{"formula": "(Be, Zr)-codoped w-GaN with Be on 4.17% and Zr on 4.17% of cation sites", "case": "cell and ions relaxed to zero stress, single Ga₄₄Be₂Zr₂N₄₈ SQS cell", "xc": "r2SCAN+rVV10", "ECN(N)": 4.0, "average bond length of N [angstrom]": 1.943}